DFT results

Crystal & Symmetry & Case & Theory & Longest Se–neighbour distance in the first coordination sphere [Å] & (V − V_0)/V_0 [%] \\
\hline
C₂N₂Se₃ & No. 62 & under 1 GPa pressure & r²SCAN+D3(BJ) & 2.349 & -6.178 \\